When monoclinic silica (SiO<sub>2</sub>) [P2<sub>1</sub>, monoclinic] is calculated with r2SCAN, the magnetization M is 0.0 μB/atom.